DFT results

* Ca$_{3}$Al (Cmcm): r2SCAN meta-GGA nearest neighbours (Ca–Al) 3.18 Å
* Ag$_{14}$AuAl (Amm2): r2SCAN meta-GGA nearest neighbours (Ag–Ag) 2.85 Å, nearest neighbours (Ag–Al) 2.86 Å, nearest neighbours (Au–Al) 2.87 Å
* Pd2AuTe4 (No. 12): r2SCAN+rVV10 nearest neighbours (Pd–Te) 2.71 Å, nearest neighbours (Au–Te) 2.80 Å
* CsBiCr$_{2}$O$_{8}$ (P$\bar{3}$): r2SCAN meta-GGA nearest neighbours (Cr–O) 1.60 Å, nearest neighbours (Bi–O) 2.31 Å, nearest neighbours (Cs–O) 3.26 Å
* TlPTeO$_{5}$ (P$\bar{1}$): r2SCAN meta-GGA nearest neighbours (P–O) 1.50 Å, nearest neighbours (Te–O) 1.90 Å, nearest neighbours (Tl–O) 2.65 Å
* Sr$_{2}$Ag$_{3}$InBi$_{4}$ (P$\bar{4}$m2): r2SCAN+rVV10 nearest neighbours (Ag–Bi) 2.75 Å, nearest neighbours (In–Bi) 2.99 Å, nearest neighbours (Sr–Ag) 3.74 Å
* Ca$_{3}$MgSn (Cmcm): r2SCAN meta-GGA nearest neighbours (Mg–Sn) 3.00 Å, nearest neighbours (Ca–Sn) 3.14 Å
* K$_{2}$CdZnAs$_{2}$ (Ibam): r2SCAN+rVV10 nearest neighbours (Zn–As) 2.62 Å, nearest neighbours (Cd–As) 2.77 Å, nearest neighbours (K–As) 3.26 Å
* Rb$_{2}$TeO$_{4}$ (C2/m): r2SCAN meta-GGA nearest neighbours (Te–O) 1.82 Å, nearest neighbours (Rb–O) 2.83 Å
* Ag$_{3}$PaCl$_{8}$ (C222): r2SCAN+rVV10 nearest neighbours (Ag–Cl) 2.44 Å, nearest neighbours (Pa–Cl) 2.49 Å
* SnP$_{2}$N$_{4}$ (Cmm2): r2SCAN meta-GGA nearest neighbours (P–N) 1.57 Å, nearest neighbours (Sn–N) 2.23 Å
* Cs2USe3 (Cmcm): r2SCAN+rVV10 nearest neighbours (U–Se) 2.64 Å, nearest neighbours (Cs–Se) 3.59 Å